Calculated properties

1. Hf2TiN3 (10-10) surface [P-3m1, No. 164], 8.2 Å film: GGA-PBE work function 4.03 eV
2. In4P2AsBi [P1, No. 1]: GGA-PBEsol lattice constant a 4.316 Å, lattice constant b 7.532 Å, lattice constant c 7.531 Å, density 5.780 g/cm³, mean distance to the nearest neighbour 2.604 Å, mean distance from Bi to its 4 nearest neighbours 2.829 Å
3. InBPAs (11-20) surface [P3m1, No. 156], 5.6 Å film: GGA-PBEsol calculated band gap 0.00 eV
4. YSc6AlN8 [Fm-3m, No. 225]: PET-MAD-S 1.6 (machine-learned potential) bulk modulus 195 GPa
5. Ga4Se3S [P3m1], Ge substituting for Ga (site 1 of 4), 1 in 16: SevenNet-l3i5+D3(BJ) (machine-learned potential) substitution energy 0.54 eV
6. Hf2N2IBr, S substituting for Br (SBr) in a sheet, 1 in 4: GGA-PBE (remark: doubtful) work function 6.40 eV
7. HfPtSi (110) surface [F-43m, No. 216], 10.8 Å film: PW91 (remark: doubtful: it includes the strain energy of another functional's geometry) surface energy 2.18 J/m²
8. Hg3Zn2CdS3Se3 [P31m, No. 157]: MACE-MPA-0 (machine-learned potential) volume 26.4 Å³ per atom